DFT results

PBEsol run on tantalum on the aluminum sublattice at the (113)[1-10] symmetric tilt CSL boundary (Σ = 11) in the L1_2 phase of Al₃Sc, one solute atom per 1.11 nm² (remark: not checked against measurements) finished: lowest segregation energy, referenced to a substitutional site in bulk Al₃Sc (negative values favour segregation) = -0.30 eV